Calculations on AuGeP (space group Cc) with r2SCAN with spin-orbit coupling yield a VB-edge spin splitting Δ$_v$ from r2SCAN of 55 meV, a r²SCAN spin-splitting energy ΔE at the CBM of 71 meV and a ΔE$_{valley}$ (VBM, r2SCAN) of 0.000 meV.
With r2SCAN with spin-orbit coupling, we obtain for ordered Hg$_{0.5}$Zn$_{0.5}$As$_2$ (space group C2) a VB-edge spin splitting Δ$_v$ from r2SCAN of 101 meV, a r²SCAN spin-splitting energy ΔE at the CBM of 37 meV and a ΔE$_{valley}$ (VBM, r2SCAN) of 101 meV.